Computed values

| compound | space group | system | functional | remark | result |
|---|---|---|---|---|---|
| Fe6TlGe | P4/mmm | - | MACE-MPA-0 (machine-learned potential) | without LO-TO splitting | highest optical phonon frequency at Γ 224 cm^-1 |
| PdNiGe | P4/nmm | +1.5% biaxial strain in the (110) plane, other dimensions held | HSE06 | - | density of electronic states g(E) within roughly 0.2 eV on either side of the Fermi level 0.137 states/eV per atom; strain energy 7.638 meV atom⁻¹; mean biaxial stress (tension positive) 5.850 GPa |
| V5WN6 | P-62m | - | LDA | - | heat of formation -1.47 eV/atom |
| RbBe₃ZnPAs₂ | Pmm2 | - | PBEsol+D3(BJ)+U | - | mean atomic volume 17.0 Å3/atom |
| In₂SeBr₄ | I4/mmm | - | PET-OMat-S (machine-learned potential) | without LO-TO splitting | highest optical phonon frequency at Γ 157 cm^-1 |
| IrAl5 | Pmmm | +2.4% biaxial strain in the (010) plane | r2SCAN | - | mean atomic volume 15.3 Å3/atom |
| Sn6SiGe5 | Cm | - | r2SCAN | - | heat of formation 0.04 eV/atom |
| barium gold nitride Ba₂AuN | R3̄m | - | PBEsol | doubtful | harmonic mean of the directional hole effective masses 0.437 m_0 |